First-principles data

1. TiN (100), bare, reaction [C2H5S]* + Mo(CO)6 → [C2H5S]Mo(CO)5* + CO at a full inhibitor layer of ethanethiol (bound by EtSH → C2H5S* + ½ H2; 5.0 per nm²), less one molecule per cell,, 1.78 nm² cell: r2SCAN+rVV10 length of the reacting Mo–S bond in the transition-state structure 3.21 Å, length of the reacting Mo–C bond in the transition-state structure 2.86 Å
2. amorphous HfO<sub>2</sub> surface bearing 6.7 OH groups per nm², reaction O-H* + Hf(NMe2)4 → O-Hf(NMe2)3* + HNMe2 (Hf(NMe2)4 = tetrakis(dimethylamido)hafnium) at a full inhibitor layer of octylphosphonic acid (bound by OctPO3H2 + OH* → PC8H17O3* + H* + H2O; 5.0 per nm²), 1.19 nm² cell, gas at 10 Pa: transition-state theory on r2SCAN+rVV10 (remark: not checked against measurements; from a constrained structure, not a true saddle; one patch of a glass that a learned potential made; the reference layer relaxed to a lower form; with estimated vibrations) log10(A / s⁻¹) for the reaction from the adsorbed state at 250 °C 9.9, lg(k/s⁻¹) for the reaction starting from the adsorbed state, 250 °C -138.7
3. clean (0001) surface of ruthenium, reaction [C4H10O3Si]H* + HfCp(NMe2)3 → [C4H10O3Si]Hf(C5H5)(NMe2)2* + HNMe2 (HfCp(NMe2)3 = (cyclopentadienyl)tris(dimethylamido)hafnium) at a full inhibitor layer of butyltrihydroxysilane (bound by Si(nBu)(OH)3 → SiC4H11O3* + ½ H2; 5.1 per nm²), less one molecule per cell,, 1.57 nm² cell, gas at 10 Pa: transition-state theory on optB88-vdW//r2SCAN+rVV10 (remark: not checked against measurements; a product has no bond to the surface, and might desorb; an unconfirmed saddle; the reference layer relaxed to a lower form; the separated products may be too high; with estimated vibrations) log10(r<sub>net</sub> / s⁻¹) per site at 150 °C, competing reactions neglected -10.3, log10(r<sub>net</sub> / s⁻¹) per site at 250 °C, competing reactions neglected -9.7, log10(r<sub>net</sub> / s⁻¹) per site at 350 °C, competing reactions neglected -9.2
4. amorphous SiO2 with 4.1 OH per nm², reaction [C8H17O3P]H* + MoCl5 → [C8H17O3P]MoCl4* + HCl at a full inhibitor layer of octylphosphonic acid (bound by OctPO3H2 + OH* → PC8H18O3* + H2O; 4.1 per nm²), 1.45 nm² cell: optB88-vdW//r2SCAN+rVV10 (remark: not checked against measurements; one patch of a glass that a learned potential made; the slab has a lower form) ΔE<sub>r</sub> for forming the adsorbed products from the non-interacting reactants 0.77 eV, ΔE<sub>rxn</sub> (separated reactants → separated products) -0.18 eV
5. clean (110) surface of tungsten, reaction AlEt3 → C6H14Al* + H* (by C-H scission; AlEt3 = triethylaluminium) at a full inhibitor layer of butanethiol (bound by BuSH → C4H9S* + ½ H2; 6.1 per nm²), 1.48 nm² cell, gas at 10 Pa: transition-state theory on optB88-vdW//r2SCAN+rVV10 (remark: not checked against measurements; from a constrained structure, not a true saddle; the final products' energy is unknown; with estimated vibrations) log10(r<sub>net</sub> / s⁻¹) per site at 150 °C, competing reactions neglected -42.1, log10(r<sub>net</sub> / s⁻¹) per site at 250 °C, competing reactions neglected -34.7, log10(r<sub>net</sub> / s⁻¹) per site at 350 °C, competing reactions neglected -29.6